According to LDA, Pd2AuTl in P42/mmc has a near-Fermi-level density of states (DOS, window half-width ≈ 0.4 eV) of 0.380 states/eV per atom.
At the BEEF-vdW level, Hf2Zr5C3N4 in R3m (at 4 GPa) shows a near-Fermi-level density of states (DOS, window half-width ≈ 0.4 eV) of 0.245 states/eV per atom.
According to PBEsol, Hf2IrO8Ti in C2/m has a near-Fermi-level density of states (DOS, window half-width ≈ 0.4 eV) of 0.366 states/eV per atom, a spin polarisation near the Fermi level of -31.65 % and a largest on-site spin moment of 0.575 μB.
According to HSE06, CrPt5 in Pm has a near-Fermi-level density of states (DOS, window half-width ≈ 0.4 eV) of 0.604 states/eV per atom and a largest on-site spin moment of 3.470 μB.
At the PBEsol level, Ti8NiHg3 in P4/mmm shows a near-Fermi-level density of states (DOS, window half-width ≈ 0.4 eV) of 0.904 states/eV per atom, a Hill shear modulus of 45.13 GPa, a Young's modulus E in the Hill approximation of 121.0 GPa, an elastic tensor component C11 of 215.2 GPa, an elastic tensor component C12 of 48.43 GPa and an elastic tensor component C13 of 114.3 GPa.
At the LAK level, In5GaNAs5 in Cm (at 6 GPa) shows a near-Fermi-level density of states (DOS, window half-width ≈ 0.4 eV) of 0.067 states/eV per atom.
At the BEEF-vdW level, AuFePd2 in P4/mmm (parallel (FM) spin order) shows a near-Fermi-level density of states (DOS, window half-width ≈ 0.4 eV) of 0.743 states/eV per atom, a spin polarisation near the Fermi level of -59.31 % and a largest on-site spin moment of 3.113 μB.
At the PBEsol level, Au7Nb6 in R-3m (in the Nb6Ni7 lattice) shows a near-Fermi-level density of states (DOS, window half-width ≈ 0.4 eV) of 0.714 states/eV per atom.
According to r2SCAN, GdLa6Se8 in Fm-3m (biaxial ε∥ = -3.6%, (001) plane) has a near-Fermi-level density of states (DOS, window half-width ≈ 0.4 eV) of 0.503 states/eV per atom, a spin polarisation near the Fermi level of -1.35 %, a largest on-site spin moment of 7.106 μB, an E_strain of 44.14 meV/atom and an average in-plane stress (σxx + σyy)/2 (tensile > 0) of -7.296 GPa.
According to WC, Ca3N8NaTa4 in R-3m (uniaxially strained by +1.5% along [11-20]) has a near-Fermi-level density of states (DOS, window half-width ≈ 0.4 eV) of 0.313 states/eV per atom.
According to SCAN, HfMo2O8V in C222 (remark: not the ground state) has a near-Fermi-level density of states (DOS, window half-width ≈ 0.4 eV) of 0.438 states/eV per atom, a spin polarisation near the Fermi level of 96.12 % and a largest on-site spin moment of 1.605 μB.
At the LDA level, HfTe6Ti2 in P-31m (P-31m-ordered, unlike-pair fraction 33%) shows a near-Fermi-level density of states (DOS, window half-width ≈ 0.4 eV) of 0.505 states/eV per atom.
At the HSEsol+SOC level, Mg2N4TaZr in Imma (Imma-ordered, unlike-pair fraction 62%) shows a near-Fermi-level density of states (DOS, window half-width ≈ 0.4 eV) of 0.118 states/eV per atom.
At the r2SCAN level, BaAgNiAl5 in C2/m (+1.5% uniaxial strain along [010], other dimensions held) shows a near-Fermi-level density of states (DOS, window half-width ≈ 0.4 eV) of 0.300 states/eV per atom, an E_strain of 1.602 meV/atom and a uniaxial stress σ (positive in tension) of 1.780 GPa.
According to LDA, Magnéli phase O17Ti9 has a near-Fermi-level density of states (DOS, window half-width ≈ 0.4 eV) of 0.512 states/eV per atom.
At the PBEsol level, Co6NiTi5 in Immm (sheared by +0.75% between the [010] and [100] axes) shows a near-Fermi-level density of states (DOS, window half-width ≈ 0.4 eV) of 0.809 states/eV per atom, an E_strain of 0.155 meV/atom and a σ_shear of 0.539 GPa.
According to r2SCAN, W2Mo2NbCrC6 in Cm (-3.6% biaxial strain in the (001) plane) has a near-Fermi-level density of states (DOS, window half-width ≈ 0.4 eV) of 0.309 states/eV per atom, an E_strain of 67.98 meV/atom and an average in-plane stress (σxx + σyy)/2 (tensile > 0) of -31.31 GPa.
According to AM05, MgSr4Zn3 in Cmmm has a near-Fermi-level density of states (DOS, window half-width ≈ 0.4 eV) of 0.708 states/eV per atom.
According to r2SCAN, NbTaV5 in P-1 (at 10 GPa) has a near-Fermi-level density of states (DOS, window half-width ≈ 0.4 eV) of 1.378 states/eV per atom.
At the HSE06 level, RuSiZr in Pnma (uniaxially strained by -2.4% along [001]) shows a near-Fermi-level density of states (DOS, window half-width ≈ 0.4 eV) of 0.262 states/eV per atom.
According to AM05, Au3F7Fe in Cmmm has a near-Fermi-level density of states (DOS, window half-width ≈ 0.4 eV) of 0.483 states/eV per atom, a spin polarisation near the Fermi level of -30.15 % and a largest on-site spin moment of 4.098 μB.
At the r2SCAN+D3(BJ) level, Hg3P8Zn in C2/m shows a near-Fermi-level density of states (DOS, window half-width ≈ 0.4 eV) of 0.163 states/eV per atom.
According to r2SCAN, Sb2Al5P4As3 in R3m has a near-Fermi-level density of states (DOS, window half-width ≈ 0.4 eV) of 0.295 states/eV per atom.
According to PBEsol, CuO3V in Im-3 (+1.6% equibiaxial strain in (111), other strain components zero) has a near-Fermi-level density of states (DOS, window half-width ≈ 0.4 eV) of 0.590 states/eV per atom, an E_strain of 6.974 meV/atom and an average in-plane stress (σxx + σyy)/2 (tensile > 0) of 8.019 GPa.